First-principles data

Within r2SCAN+rVV10, Cs2PbFe(CN)6 in Fm-3m is found to have a mass density of 3.23 g cm⁻³ and a cohesive energy (E$_{coh}$) of 5.40 eV per atom.